Computed values

hydrogenated amorphous silicon carbonitride (a-SiCN:H, 39 at.% H, Si$_{36}$N$_{22}$C$_{28}$H$_{54}$ cell), reaction Si-CH3 + H2 → Si-H + CH4 of one molecule with one Si-CH3 bond, one bond selected for low E$_{product}$, r = 1.85 Å, θ(Si–C–X) = 108°/110°/114°, nearest neighbors of attacked Si: 2 N and 2 C, of leaving C: 3 H and 1 Si by PBE0-D3(BJ) on r2SCAN+rVV10 geometries (remark: not checked against measurements; the glass is a bond-switching model) → insertion energy of the intact molecule from the gas phase to a site beside the bond in the empty glass -0.08 eV